{"compound": "low-density a-InGaZnO4 model with ρ = 4.75 g·cm⁻³", "system": "O atom (bonded to 2 In and 1 Ga; 3.41 Å from the defect) at an O vacancy holding two H (charge 0; as two H on metals; the missing O was bonded to 1 Ga and 2 Zn; nearest metals Ga at 1.8 Å, Zn at 2.0 Å, Zn at 2.8 Å, In at 2.9 Å and Ga at 3.7 Å)", "method": "LAK on r2SCAN geometries", "remark": "such values missed their lab check; a learned potential made the glass; the sign means little, as η is near 1", "¹⁷O quadrupole coupling constant (C_Q) [MHz]": 3.91}